DD-RSH-CAM gives Cr on Al's site in InAl7N8 in Cm (an ordered alloy, on the 4b site with 4 N neighbours at a mean 1.89 Å) (remark: this method missed its lab check) a highest thermodynamically stable charge state of 1 e and a lowest value of q among the stable charge states of -1 e. r²SCAN+rVV10//rev-vdW-DF2 gives the reaction CH3N(CH)CH2* → CH3N(CH)CH* + H* on Al/Rh-terminated RhAl(110) (remark: the same calculation in rev-vdW-DF2 missed its lab check) an activation barrier relative to the adsorbed reactant of 0.75 eV. r²SCAN-D4//ωB97X-D3(BJ) gives the gas-phase dissociative electron attachment e⁻ + PtMe2(cod) → PtMe(cod) + CH3⁻ (cod: 1,5-cyclooctadiene) (remark: not checked against measurements) a thermochemical reaction threshold ΔE(0 K) of 3.00 eV. r²SCAN+rVV10 predicts that the reaction Hf(NMe2)4 → C8H23HfN4* + H* (by C-H scission; Hf(NMe2)4 = tetrakis(dimethylamido)hafnium) at a full inhibitor layer of (dimethylamino)trimethylsilane (bound by SiMe3(NMe2) → SiC5H14N* + ½ H2; 2.0 per nm²), less one molecule per cell, on Mo (110), bare (supercell area of 1.54 nm²) (remark: not checked against measurements) has a ΔE‡ relative to the separated reactants of -2.16 eV, a surface reaction barrier starting from the adsorbed state of 0.32 eV, a change in transition-state energy due to the inhibitor (inhibited − uninhibited, most favorable site on each) of 1.09 eV and a reaction energy to the adsorbed products, relative to the separated reactants of -2.88 eV.